bare alpha-Al2O3 (0001), surface Al atom (bonded to 3 O, and to Cl of the adsorbate; 0.5 Å above the adsorbate-free surface's top heavy atom) beside the adsorbed product of the step SiMe3Cl → SiMe3* + Cl*, at a coverage of 0.73/nm²
functional: HSE06 ΔSCF on r2SCAN+rVV10 geometries
remark: its lab check passed, but had no case like this; the product may have lower forms
core-level Al 2p3/2 binding-energy shift (relative to the substrate's own line): -0.75 eV